formula	space group	theory	remark	formation energy [eV/atom]
Cd2TaN3	C2/m	r2SCAN	-	-0.28
VRuCu2	P4/mmm, no. 123	RPA@PBEsol	doubtful: it includes the strain energy of another functional's geometry	0.02